Calculated properties

trigonal ordered Si0.5Sn0.5 (P-3m1, No. 164) | SevenNet-l3i5 (machine-learned potential) | energy of formation: 0.17 eV per atom
Heusler Rh2NiSn | DFT (LDA) | density of states within about 0.2 eV of the Fermi level: 1.406 states/eV per atom | mean Fermi velocity: 1.813 10⁵ m/s | spin polarisation near the Fermi level: -53.24 % | largest spin moment on one atom: 0.493 μB
Ti6Bi2N, film with its surfaces parallel to the (0001) planes, ≈14-Å-thick layer, indices in the ordered crystal's lattice basis | DFT (r2SCAN) | density of states within about 0.2 eV of the Fermi level: 1.097 states/eV per atom
Ba12Sr10CaMg (C2/m) | DFT (r2SCAN) | density: 3.050 g/cm³ | mean distance to the nearest neighbour: 4.085 Å | lattice constant a: 12.05 Å | lattice constant b: 20.70 Å | lattice constant c: 12.03 Å | β of the conventional cell: 110.1 °
(110) tetragonal NiAu2 surface (I4/mmm, No. 139), 10.0 Å thin film | DFT-PBEsol | work function: 5.34 eV
SrCa8Pd6 (R-3), neutral Pd vacancy, 30-atom cell, from the pure elements | BEEF-vdW (remark: doubtful: it includes the strain energy of another functional's geometry) | defect formation energy: 1.76 eV
tetragonal ordered Hf0.5Zr0.5O2 (I4_1md, No. 109), Ti atom occupying a Hf lattice site, site fraction 1/4 | DFT (r2SCAN) | substitution energy: 1.57 eV
rhombohedral BiSbSe2Te (R3m, No. 160), 2D sheet, 2L | rev-vdW-DF2 | electron affinity: 5.02 eV
hexagonal TaCo6Ge6 (P6/mmm, No. 191) | HISS | calculated band gap: 0.00 eV
triclinic In5GaNAs5 (P1, No. 1), neutral antisite Ga on the In sublattice (site 5 of 5), 24-atom host supercell, chemical potentials taken from the elemental phases | r²SCAN-L (remark: doubtful: it includes the strain energy of another functional's geometry) | defect formation energy: -0.34 eV
(010) monoclinic Tl2Cu2HfS4 surface (C2/m, No. 12), 3.7 Å thin film | hybrid DFT (HSE06) | electron affinity: 4.13 eV
YCuP, (11-20) film, about 8 Å thick (on the ordered crystal's own axes), with Au for the outermost Cu | rev-vdW-DF2 | work function: 4.72 eV
L12 PdCu3 (Pm-3m, No. 221), Sb atom occupying a Pd lattice site, site fraction 1/8 | SOGGA | density of states within about 0.4 eV of the Fermi level: 0.306 states/eV per atom
orthorhombic SrB4O7 (Pmn2_1, No. 31), F atom occupying an O lattice site (site 3 of 4), site fraction 1/28 | r²SCAN+D3(BJ)-ATM (remark: doubtful: it includes the strain energy of another functional's geometry) | substitution energy: 3.96 eV
hexagonal Mg14NbGa (P-6m2, No. 187), neutral vacancy on the Mg sublattice (next to 12 Mg), 32-atom host supercell, chemical potentials taken from the elemental phases | DFT (r2SCAN) | defect formation energy: 0.65 eV
Pt2SSe3, neutral Se vacancy (site 2 of 6) in a sheet, 36-atom cell, from the pure elements | DFT (r2SCAN) | defect formation energy: 1.98 eV
ZrNbGa (P4/nmm), neutral Nb vacancy, 24-atom cell, from the pure elements | DFT (LDA) (remark: doubtful: it includes the strain energy of another functional's geometry) | defect formation energy: 2.80 eV
orthorhombic Cu3SbS4 (Pmn2_1, No. 31), As atom occupying a Sb lattice site, site fraction 1/4 | DFT-PBEsol | substitution energy: 0.15 eV
A15 V3Pd (Pm-3n, No. 223), Fe atom occupying a Pd lattice site, x_Fe = 25% | DFT (r2SCAN) | lattice constant a: 4.741 Å | mean distance from the doped site to its 12 nearest neighbours: 2.576 Å | change in volume per atom: -2.503 %
rhombohedral LaH2Cl (R-3m, No. 166), 2D sheet, 3L | TASK | electron affinity: 3.16 eV
tetragonal WAlGe (I4mm, No. 107) | PET-OMAD-S (machine-learned potential) | energy of mixing from WGe2 and WAl2 in the I4/mmm structure: -77.67 meV/atom
(110) tetragonal MgIr8 surface (I4/mmm, No. 139), 11.5 Å thin film | hybrid DFT (HSE06) (remark: doubtful: it includes the strain energy of another functional's geometry) | surface energy: 3.12 J/m²
rhombohedral Ti4Pt4GeSi3 (R3m, No. 160), neutral vacancy on the Ti sublattice (site 4 of 4), simulation box of 36 atoms | DFT (r2SCAN) | mean outward shift of the defect site's first shell of neighbours: -0.062 Å | largest shift of a host atom: 0.089 Å
orthorhombic SbAsS3 (Pnma, No. 62), Hg atom occupying a Sb lattice site, site fraction 1/8 | HSE06+D3(BJ) (remark: doubtful: the cells may differ in a second way, such as a distortion that only some of them made, so their differences needn't come from the stated change) | calculated widest gap near the Fermi level: 1.837 eV | calculated gap between filled and empty levels: 0.000 eV [experiment: SbAsS3 (amorphous): optical gap 1.93 eV (film, 298 K, indirect allowed Tauc fit, as-prepared, optical transmission)]